{"compound": "BiGa7(BF4)8", "space_group": "I-42m", "method": "r2SCAN", "remark": "the magnetic order is undecided", "magnetic moment per atom [μ_B/atom]": 0.04}